crystal  symmetry  system  functional  result
K2AgSbO4  No. 82  biaxially strained by -1% in the (001) plane  vdW-DF3-opt2  calculated Eg 0.63 eV
CaIn2O4  Cmcm  -  DFT (PBEsol)  atomic volume 12.6 Å3/atom
MgYAu2Cd2  No. 164  biaxially strained by +1.5% in the (0001) plane  DFT (PBEsol)  atomic volume 20.9 Å3/atom
NiAl3  Pmmm  -  DFT-LDA  average DOS within approximately ±0.2 eV of the Fermi level 0.399 states/eV per atom
AlB3P2As2  No. 156  biaxially strained by -2% in the (0001) plane  DFT (r2SCAN)  average DOS within approximately ±0.2 eV of the Fermi level 0.191 states/eV per atom; elastic strain energy 9.884 meV per atom; direction-averaged in-plane stress σip (positive for tension) -5.699 GPa
LiGaGe  No. 216  in the LiAlGe lattice  r2SCAN+D3(BJ)  calculated direct band gap 0.476 eV
ZnSiO3  Amm2  -  TASK  electron band mass 0.46 m_e
YLi4Ag  No. 216  -  DFT (PBEsol)  calculated Eg 0.00 eV
Na3CuAgAuC6  Cm  -  DFT (PBEsol)  hole conductivity effective mass (directional harmonic mean) 1.085 m_e; isotropic shear modulus μ (Hill approximation) 22.93 GPa; Young's modulus E in the Hill approximation 58.99 GPa; highest Gamma-point phonon wavenumber of the calculated cell 1984 cm^-1; mixing enthalpy with respect to C2/m Na3Ag2AuC6 and C2/m Na3Cu2AuC6 0.571 meV per atom; Poisson's ratio (Hill) 0.286
Mg2Cd3S4Se  R3m  -  DFT-LDA  atomic volume 24.3 Å3/atom
V2NiSi2  No. 71  -  r2SCAN+rVV10  average DOS within approximately ±0.2 eV of the Fermi level 0.447 states/eV per atom
B3AlP3As  No. 38  -  DFT (PBEsol)  bulk modulus B0 124 GPa
AlNbO4  I41md  +1.5% shear strain between [001] and [100]  DFT (r2SCAN)  elastic strain energy 0.881 meV per atom; shear stress component 1.824 GPa
NbReSSe3  No. 156  -  DFT (PBEsol)  net magnetic moment μ 0.03 μB per atom
HfRhCo4  No. 216  -  DFT (PBEsol)  net magnetic moment μ 1.03 μB per atom
MgHg4S3Te2  R3m  -  hybrid DFT (HSE06)  calculated Eg 0.00 eV